DFT results

Calculations on rhombohedral MgVO2 in R-3m with HSEsol yield a net magnetic moment of 0.00 μB per atom.
Calculations on monoclinic Ag2CdGeTe2Se2 in C2 with r2SCANh yield a net magnetic moment of 0.00 μB per atom.